{"compound": "GaBSb₂", "space_group": "P4̄m2", "method": "HSE06", "calculated band gap [eV]": 0.29}
{"compound": "D019 Ti₃In", "system": "+0.5% uniaxial strain along [1-100]", "method": "r2SCAN", "cell length a [Å]": 5.921, "lattice parameter c [Å]": 4.770, "calculated density [g/cm3]": 5.947, "mean nearest-neighbour (NN) spacing [Å]": 2.924, "shortest In–X distance (X in the first shell) [Å]": 2.937, "longest In–X distance (X = first-shell neighbor) [Å]": 2.963, "expt.": "unstrained Ti3In (D0_19 (Ni3Sn type), P63/mmc): a = 5.89 Å (298 K, X-ray diffraction)"}